Computed values

polar Pca2₁ phase of Hf₀.₅Zr₀.₅O₂ with 9.38 cat.% Y and 9.38 cat.% V, stress-free, one quasi-random Hf13Zr13Y3V3O64 cell, single domain, axis 1 the long one and 3 along the polarization as counted from fluorite by r2SCAN (remark: not checked against measurements; the polar phase is strongly distorted) → piezoelectric tensor component e31 -2.71 C/m2, piezoelectric tensor component e32 -2.21 C/m2, piezoelectric tensor component e15 -0.71 C/m2, piezoelectric tensor component e24 0.70 C/m2